DFT results

* orthorhombic Si13C (space group Imm2, no. 44), neutral native Si interstitial, 28-atom host supercell, C-rich regime: DFT (LDA) (remark: doubtful: it includes the strain energy of another functional's geometry) formation energy E_f 1.25 eV
* D03 Fe3Ga, Zr-on-Fe substitution (next to 8 Fe), 1-in-24 replacement: MS1 (remark: doubtful: it includes the strain energy of another functional's geometry) substitution energy -0.17 eV
* triple perovskite barium cobalt tantalate, neutral O vacancy (next to 2 Ta), supercell of 30 atoms: DFT-PBEsol density of electronic states g(E) within roughly 0.4 eV on either side of the Fermi level 0.251 states/eV per atom, degree of spin polarisation around EF -82.44 %, cell spin magnetic moment 4.378 Bohr magnetons, highest spin moment of any atom 2.298 Bohr magnetons
* orthorhombic Hf-Fe-Co compound Hf6Fe5Co (space group Immm, no. 71), (001) surface, thickness t = 19.8 Å: DFT-PBEsol density of electronic states g(E) within roughly 0.2 eV on either side of the Fermi level 0.693 states/eV per atom, degree of spin polarisation around EF 1.74 %, highest spin moment of any atom 0.583 Bohr magnetons
* trigonal Ti3Ta4VC4 (titanium tantalum vanadium carbide) (space group P3m1, no. 156), Nb-on-Ti substitution (site 1 of 3), 1-in-12 replacement: DFT-PBEsol substitution energy 0.05 eV
* cubic neodymium phosphide (space group Fm-3m, no. 225), (001) surface, thickness t = 5.8 Å: DFT-HSE06 (remark: doubtful: it includes the strain energy of another functional's geometry) surface energy per unit area 0.57 J/m^2
* monoclinic ordered Rb0.5K0.5N2 (space group C2/m, no. 12): DFT-PBEsol bulk modulus B0 22 GPa
* cubic Ti4GaS8 (titanium gallium sulfide) (space group F-43m, no. 216), (001) surface, thickness t = 4.9 Å: DFT (LDA) workfunction 4.93 eV
* AlB2PAs2 (space group Imm2), (100) surface, 7.0 Å film: DFT-HSE06 calculated direct gap Eg,dir 1.321 eV
* hexagonal CsRbY2Se4 (cesium rubidium yttrium selenide) (space group P-6m2, no. 187), (11-20) surface, thickness t = 8.4 Å: mBEEF ionization energy 4.67 eV
* tetragonal Mg-Y-Sc compound MgY2Sc (space group P4mm, no. 99), neutral Mg antisite on the Sc site, 32-atom supercell, referenced to the pure elements: DFT-r2SCAN formation energy E_f -0.05 eV
* tetragonal Ti5ZnSb2 (titanium zinc antimonide) (space group I4/mcm, no. 140), (101) surface, thickness t = 9.2 Å: DFT (LDA) workfunction 3.57 eV
* L12 VPt3: PBEsol+DMFT highest long-lived on-site d-electron moment in the paramagnetic (PM) phase 1.359 Bohr magnetons, largest instantaneous d-shell magnetic moment 2.219 Bohr magnetons
* orthorhombic Ni3Sn2Sb (nickel tin antimonide) (space group Cmcm, no. 63), (100) surface, thickness t = 5.9 Å: DFT-r2SCAN average nearest-neighbor distance 2.521 Å, film thickness measured between the outermost atomic centers 3.890 Å, shortest nearest-neighbor distance 2.495 Å
* Ce4TeSe3F4 (space group I4mm): DFT-PBEsol heat of formation -2.67 eV/atom
* La2PTe (space group R3m), (11-20) surface, 4.2 Å film: r2SCAN+SOC density of electronic states g(E) within roughly 0.2 eV on either side of the Fermi level 0.686 states/eV per atom
* orthorhombic ordered Si0.5Ge0.5 (space group Pmmn, no. 59), neutral Li interstitial, 32-atom host supercell, Ge-rich regime: DFT-PBEsol formation energy E_f 0.01 eV
* Sr2FeO3 (space group Immm), (010) surface, 7.6 Å film: HISS (remark: doubtful: it includes the strain energy of another functional's geometry) surface energy per unit area 1.02 J/m^2
* monoclinic Sr2LaInTe4 (strontium lanthanum indium telluride) (space group P2/m, no. 10), Sb-on-Te substitution (next to 2 In, 1 La and 3 Sr), 1-in-16 replacement: DFT-r2SCAN calculated HOMO-LUMO energy gap ΔEHL 0.000 eV
* monoclinic Ag2B2SSe3 (space group C2, no. 5), (100) surface, thickness t = 13.5 Å: vdW-DF-cx ionization energy 5.55 eV
* hexagonal MgTi4InN2 (magnesium titanium indium nitride) (space group P-6m2, no. 187): SevenNet-0 (machine-learned potential) bulk modulus B0 103 GPa
* tetragonal rubidium silver bismuth chloride (space group I4/m, no. 87), (100) surface, thickness t = 11.0 Å: SG4 E_vac − E_CBM 3.68 eV
* orthorhombic Y-Co-Al compound YCoAl2 (space group Cmcm, no. 63), (001) surface, thickness t = 10.5 Å: DFT-HSE06 (remark: doubtful: it includes the strain energy of another functional's geometry) surface energy per unit area 1.66 J/m^2
* trigonal CsRbTeSe (space group P3m1, no. 156), Sb-on-Te substitution, 1-in-9 replacement: DFT (LDA) cell spin magnetic moment 1.017 Bohr magnetons, highest spin moment of any atom 0.245 Bohr magnetons